tetragonal ScRu2Al in P4/mmm by DFT (r2SCAN) → modulus of the ruthenium nuclear quadrupole coupling e²Qq/h 44.8 MHz, highest ν_NQR(Ru) 11.9 MHz, principal component of the electric field gradient at the aluminum site 0.97 ×10²¹ V/m², Al quadrupolar asymmetry parameter ηQ 0.00, modulus of the aluminum nuclear quadrupole coupling e²Qq/h 3.45 MHz, highest ν_NQR(Al) 1.03 MHz
monoclinic K2AcBiTe4 in P2/m by r²SCAN+rVV10 → energy spacing of the two uppermost valence bands 0.00 eV
rhombohedral Ba2AgP in R-3m by r²SCAN + SOC → spin-splitting energy ΔE (VB) 0.00 meV, VB spin-splitting coefficient α 0.00 eV Å, SOC-induced conduction-band spin splitting 0.00 meV, k-linear conduction-band spin-splitting coefficient 0.00 eV Å
Y2ScCrS6 in P21/c by DFT (r2SCAN) → bulk modulus B 86 GPa
monoclinic Mg2Ag2Al in C2/c by DFT (r2SCAN) → ε2^inter(3 eV) 10, ε2^inter(5 eV) 2.1
tetragonal BaRhSn3 in I4mm by DFT (r2SCAN) → average net Bader charge per Ba atom 1.23 e, average net Bader charge per Rh atom -0.98 e, average net Bader charge per Sn atom -0.08 e
monoclinic RbBaVSe4 in P21/m by r²SCAN+rVV10 → average Bader volume per Rb atom 28.6 Å3, average Bader volume per Ba atom 27.1 Å3, average Bader volume per V atom 10.6 Å3, average Bader volume per Se atom 37.9 Å3
Ti5Mn4Ga in P4/mmm by r²SCAN + SOC → magnetization due to electron spin 0.19 T
tetragonal LaMg8Ni4 in I4/mmm by DFT (r2SCAN) → 400–700 nm absorption cross section per volume of a sphere in water in the small-particle limit 17 μm²/μm³, 700–1350 nm absorption cross section per volume of a sphere in water in the small-particle limit 5.2 μm²/μm³
monoclinic K2SeS2O6 in P21/c by r²SCAN shifted to the HSE06 gap → index of refraction along b at a wavelength of 589 nm 1.64, refractive index at 589 nm in a direction 8° from the a axis 1.71, n (λ = 589 nm, E nearly ⊥ ab) 1.79
tetragonal LaTiGe in I4/mmm by DFT (r2SCAN) → germanium 4s occupation number per atom 1.4, band center ε_4s − EF of occupied Ge states -8.22 eV, germanium 4p occupation number per atom 3.2, band center ε_4p − EF of occupied Ge states -2.06 eV
monoclinic silver orthovanadate by DFT (r2SCAN) → electron band mass 1.60 m₀
orthorhombic Au14GaGe in Amm2 by DFT (r2SCAN) → 5d-projected local density of states at the Fermi level per eV per gold atom 0.076, 4s-projected local density of states at the Fermi level per eV per gallium atom 0.11, 4p-projected local density of states at the Fermi level per eV per gallium atom 0.35, 4s-projected local density of states at the Fermi level per eV per germanium atom 0.069, 4p-projected local density of states at the Fermi level per eV per germanium atom 0.41
monoclinic MnIn2I8 in C2/m by r²SCAN+U+rVV10 → net magnetization 0.00 μB/atom
tetragonal K2SrSnTe4 in I-42m by r²SCAN+rVV10 → potassium 3p occupation number per atom 6.0, centroid of the occupied K 3p PDOS (E_VBM = 0) -13.63 eV, tin 5s occupation number per atom 1.4, centroid of the occupied Sn 5s PDOS (E_VBM = 0) -7.47 eV, tin 5p occupation number per atom 2.3, tellurium 5s occupation number per atom 1.8
tetragonal La2Rh5Ga2Sn in P4/mbm by DFT (r2SCAN) → average Bader volume per La atom 19.4 Å3, average Bader volume per Rh atom 19.5 Å3, average Bader volume per Ga atom 12.2 Å3, average Bader volume per Sn atom 20.0 Å3